Compound; Symmetry; System; Method; Heat of formation [eV/atom]; lab value
CrInO₆Sr₃; No. 167; -; DFT-r2SCAN; -2.69; -
Sb4SiO4(PO4)2(SO4); Cm; no spin; vdW-DF-cx; -1.82; -
C₃In₄; No. 166; spin polarization neglected; DFT-r2SCAN; 0.89; -
CoO₃₆Y₁₇Zr₆; No. 1; -; DFT-r2SCAN; -3.63; -
Pd₄Se; No. 114; -; r²SCAN+rVV10; -0.18; -
B₄HgMo₅; No. 47; -; DFT-r2SCAN; -0.28; -
Sc₄SiTe₃; No. 166; -; r²SCAN+rVV10; -1.20; -
Li₅O₁₆Ti₇; No. 58; -; DFT-r2SCAN; -3.08; -
Hg₃Mg₈RuS₁₂; No. 1; -; HSEsol; -1.06; -
olivine Co₂O₄Si; -; -; DFT-r2SCAN; -1.92; formation enthalpy = -353 kcal/mol (single crystal, 298 K)
GdNiSb₂; No. 129; -; DFT-r2SCAN; -0.75; -
N₃O₂Zr₈; No. 12; -; DFT-HSE06; -1.73; -
GdLa₂O₃; No. 164; -; r²SCAN+rVV10; -3.12; -
RbSr3Pt8; R3m; -; DFT-r2SCAN; -0.77; -
Hf2CuN; Cmcm; -; DFT-PBEsol; -1.05; -
Co₇Ge₈TaTe₈; No. 1; -; DFT-r2SCAN; -0.06; -
AsBBa₃O₃; No. 194; -; DFT-r2SCAN; -2.54; -
Ni₂Pt₇; No. 162; -; DFT-r2SCAN; -0.09; -
ordered Mg₀.₂₅Cd₀.₅Zn₀.₂₅Se; No. 82; -; DFT-r2SCAN; -0.96; -
B₃Mo; No. 166; -; DFT-PBEsol; -0.35; -
Ba₃Mg₈NaO₃₂P₈; No. 2; -; r²SCAN0; -2.87; -
NbZn2Ga; P4/mmm; -; r²SCAN+rVV10; -0.33; -
B₃O₆Sc; No. 5; -; DFT-r2SCAN; -2.88; -
zinc-blende AlSb; -; -; DFT-r2SCAN; -0.27; formation enthalpy = -50.2 kJ/mol (cubic, 298 K)